MoWO6 [P-1] by r²SCAN+rVV10 → formation energy referenced to the P21/m phases of MoO₃ and WO₃ 4.002 meV atom⁻¹